Calculated properties

When scission of surface-bound CCC into surface-bound C2 and a carbon adatom on the Si termination of Mo5Si3(110) is calculated with rev-vdW-DF2 (remark: the saddle has no imaginary mode on a rigid slab), the C···C distance in the TS, breaking bond is 2.16 Å, the net adsorbate charge at the transition state from Bader analysis is -3.44 e and the zero-point energy correction to the forward activation energy is -0.08 eV.
When splitting of CCHCCHCC* into co-products CCHCC* and CHC* on the (10-15) face of ruthenium is calculated with rev-vdW-DF2, the C···C distance in the TS, breaking bond is 1.97 Å, the imaginary frequency of the transition state (magnitude, rigid slab) is 488 cm-1, the net adsorbate charge at the transition state from Bader analysis is -1.69 e and the zero-point energy correction to the forward activation energy is -0.08 eV.
We ran rev-vdW-DF2 on the reaction chain-C6* → CCCCC* + C* on Al/Ni-terminated NiAl(110) (chain-C6: a chain of bare carbon atoms) and found that its C···C distance in the TS, breaking bond is 2.07 Å, its imaginary frequency of the transition state (magnitude, rigid slab) is 287 cm-1, its net adsorbate charge at the transition state from Bader analysis is -3.51 e and its zero-point energy correction to the forward activation energy is -0.03 eV.
We ran rev-vdW-DF2 on scission of surface-bound CH3C(C)CH into surface-bound CH3CCH and a carbon adatom on the Al/Sc termination of Al3Sc(111) and found that its C···C distance in the TS, breaking bond is 2.02 Å, its imaginary frequency of the transition state (magnitude, rigid slab) is 258 cm-1, its net adsorbate charge at the transition state from Bader analysis is -4.14 e and its zero-point energy correction to the forward activation energy is -0.05 eV.
When splitting of NCCHO* into co-products HCO* and CN* on the (111) face of copper is calculated with rev-vdW-DF2, the C···C distance in the TS, breaking bond is 1.92 Å, the imaginary frequency of the transition state (magnitude, rigid slab) is 402 cm-1, the net adsorbate charge at the transition state from Bader analysis is -0.87 e and the zero-point energy correction to the forward activation energy is -0.06 eV.
We ran rev-vdW-DF2 on the reaction C2* → 2 C* on Si-terminated IrSi(011) (axes b < a < c) (remark: a lower path, on which other bonds change too, may exist) and found that its C···C distance in the TS, breaking bond is 2.38 Å, its imaginary frequency of the transition state (magnitude, rigid slab) is 304 cm-1, its net adsorbate charge at the transition state from Bader analysis is -0.64 e and its zero-point energy correction to the forward activation energy is -0.08 eV.
When splitting of CH2C(O)CHCHCHCHCH* into co-products CH2C(O)CHCHCH* and C2H2* on the (110) face of molybdenum is calculated with rev-vdW-DF2, the C···C distance in the TS, breaking bond is 1.87 Å, the imaginary frequency of the transition state (magnitude, rigid slab) is 293 cm-1, the net adsorbate charge at the transition state from Bader analysis is -2.74 e and the zero-point energy correction to the forward activation energy is -0.08 eV.
We ran rev-vdW-DF2 on the reaction chain-C6* → CCCC* + C2* on Si-terminated NiSi2(111) (chain-C6: a chain of bare carbon atoms) (remark: the surface itself rearranges) and found that its C···C distance in the TS, breaking bond is 2.34 Å, its imaginary frequency of the transition state (magnitude, rigid slab) is 297 cm-1, its net adsorbate charge at the transition state from Bader analysis is -4.77 e and its zero-point energy correction to the forward activation energy is -0.10 eV.
We ran rev-vdW-DF2 on the reaction C2H4* → 2 CH2* on Pt(111) and found that its C···C distance in the TS, breaking bond is 1.92 Å, its imaginary frequency of the transition state (magnitude, rigid slab) is 589 cm-1, its net adsorbate charge at the transition state from Bader analysis is -0.06 e and its zero-point energy correction to the forward activation energy is -0.10 eV.
When the elementary step CH2CH* → CH2* + CH* on Ni-terminated δ-phase Ni2Si(100) (b < a < c setting) is calculated with rev-vdW-DF2, the C···C distance in the TS, breaking bond is 2.05 Å, the imaginary frequency of the transition state (magnitude, rigid slab) is 349 cm-1, the net adsorbate charge at the transition state from Bader analysis is -1.34 e and the zero-point energy correction to the forward activation energy is -0.11 eV.
When splitting of CH3C(O)2CHC(CH3)O* into co-products CH3C(CH)O* and CH3C(O)O* on the (111) face of rhodium is calculated with rev-vdW-DF2, the C···C distance in the TS, breaking bond is 1.94 Å, the imaginary frequency of the transition state (magnitude, rigid slab) is 458 cm-1, the net adsorbate charge at the transition state from Bader analysis is -0.98 e and the zero-point energy correction to the forward activation energy is -0.03 eV.
When the elementary step CH2CH* → CH2* + CH* over (Ni,Si)-terminated NiSi(010) indexed with b < a < c is calculated with rev-vdW-DF2 (remark: the surface itself rearranges; the barrier may be too low, as DFT didn't follow the whole path), the C···C distance in the TS, breaking bond is 2.09 Å, the imaginary frequency of the transition state (magnitude, rigid slab) is 216 cm-1, the net adsorbate charge at the transition state from Bader analysis is -1.66 e and the zero-point energy correction to the forward activation energy is -0.06 eV.